crystal; symmetry; case; functional; theoretical bandgap [eV]
LiPSe2; Cc; +0.8% biaxial strain in the (100) plane; GW (G₀W₀@PBE); 1.72
tungsten ditelluride (WTe2); -; sheet, -0.8% uniaxial strain in its plane, at right angles to a shortest lattice vector; PW91; 1.27
Nb4C2PS; P-6m2; -; PW91; 0.00
GeSi9C2; P3m1; +1.5% biaxial strain in the (0001) plane; DFT-PBE; 0.00
SnPtS4; P2/m; -2% biaxial strain in the (100) plane; DFT-PBE; 0.92
MoW3O12; P4/mmm; -; HSE06@PBE; 1.82
Ni4GeSi3; Pm; -; PBE+rVV10L; 0.00
MgScLuGe2; Cmmm; -; DFT-PBEsol; 0.00